Simulation summary

Neutral v$_\text{In}$ (site 2 of 5) in GaIn$_{5}$Se$_{6}$ in P3m1 (36-atom simulation cell, with respect to the elemental phases) was studied in rVV10 (remark: doubtful), where its ΔE$_{f}$ equals 2.39 eV. A neutral Al vacancy in La3CoAl3Sn2 in P31m (27-atom cell, from the pure elements) was studied in SevenNet-l3i5 (machine-learned potential), where its ΔE$_{f}$ equals 0.89 eV.